Within r2SCAN on HSE06 geometries, Ta on Zr's site next to interstitial O in monoclinic ZrO2 in P21/c (charge 0, spin 1/2, about C1 symmetry, nucleus: Zr with 8 O at 2.05 to 2.39 Å, 2.19 Å from the atom with the most spin) (remark: this charge is never the stable one) is found to have a quadrupole coupling eQVzz/h of ⁹¹Zr of 20.7 MHz and a net spin on the atom (in its Voronoi cell) of -0.014 electrons.
A tantalum-on-hafnium substitution (Ta_Hf) in hafnium zirconate in No. 7 (polar orthorhombic phase, Hf and Zr in alternate (001) planes, charge -2, spin 1/2, about C1 symmetry, nucleus: Zr with 7 O at 2.04 to 2.25 Å, 3.4 Å from the atom with the most spin) was studied in PBEsol on HSE06 geometries (remark: not checked against measurements; this charge is never the stable one), where its quadrupole coupling eQVzz/h of ⁹¹Zr equals 24.9 MHz.